Compound & Functional & Remark & Thermochemical threshold Eth(0 K) [eV] \\
\hline
gas-phase ion-pair formation e⁻ + SnH2Ph → SnH2⁺ (as loosely held pieces) + Ph⁻ + e⁻ & r²SCAN-D4//ωB97X-D3(BJ) & not checked against measurements & 9.07 \\
I-loss channel forming InFI⁻ in DEA to gaseous InFI2 & B2GP-PLYP-D3(BJ)//ωB97X-D3(BJ) & not checked against measurements & -0.67 \\
gas-phase ion-pair dissociation e⁻ + RhOF2 → RhOF⁺ + F⁻ + e⁻ & PBE0-D3(BJ)//ωB97X-D3(BJ) & not checked against measurements & 10.31 \\
process GeH2Br(g) + e⁻ → GeHBr(g) + H⁺(g) + 2e⁻ & r²SCAN-D4//ωB97X-D3(BJ) & not checked against measurements & 15.65 \\